Calculated properties

| Crystal | Space group | Case | Theory | Calculated smallest direct gap [eV] | Median energy of the optical transitions [eV] | Energy relative to the unstrained cell [meV/atom] | Uniaxial stress, positive in tension [GPa] |
|---|---|---|---|---|---|---|---|
| CdNaF3 | R3c, rhombohedral | +2% [11-20] uniaxial strain, lateral dimensions fixed | HSE06 | 5.472 | 14.86 | 1.145 | 1.692 |